First-principles data

ZrInSb2 in Amm2 / PET-OMat-S (machine-learned potential) / formation energy -0.32 eV atom⁻¹
Ga2AlBSb4 in P3m1, -1% biaxial strain in the (0001) plane / DFT-r2SCAN / ε_zz (z normal to the (0001) plane) 0.358 %
Ba2Au2SnAs in P-6m2 / DFT-HSE06 / theoretical bandgap energy 0.00 eV
AgHS in Aem2, +1.5% biaxial strain in the (100) plane, other dimensions held / evGW0@PBEsol / theoretical bandgap energy 3.33 eV
Ba2CN2Br2 in C2/m, under biaxial strain of -1% in the (001) plane / PET-MAD-S 1.6+D3(BJ) (machine-learned potential) / elastic strain energy 0.782 meV per atom / mean in-plane normal stress in the tension-positive convention -0.462 GPa
ordered ScMg0.25Zn0.75Sn in Imm2 / DFT-PBEsol / cell volume per atom 19.9 Å³ per atom
InGa2BP4 in Cm / DFT-PBEsol / cell volume per atom 18.9 Å³ per atom
Ca3AuAl3Si2 in P-62m, with the lattice vectors of Ca3NiAl3Si2 / DFT-PBEsol / mean density of states in a window of roughly ±0.2 eV centred on E_F 0.242 states/eV per atom
Pd3PtSi8 in Pm-3m / SevenNet-0 (machine-learned potential) / longitudinal sound speed in the polycrystalline material 4.874 km s⁻¹ / polycrystalline transverse sound velocity 1.774 km s⁻¹ / Debye characteristic temperature from elastic data 235.5 K
CdZn3S3Te in P3m1, at 2 GPa / DFT-HSE06 / a 4.001 Å / c 13.16 Å / crystal density 4.845 g cm⁻³ / mean NN distance 2.393 Å / shortest bond length from S to its first coordination sphere 2.307 Å / distance from S to its farthest first-shell neighbor 2.522 Å
Al4N3As in Cm / DFT-HSE06 / cell volume per atom 13.0 Å³ per atom
Ta2CB in P-6m2 / DFT (LDA) / formation energy -0.35 eV atom⁻¹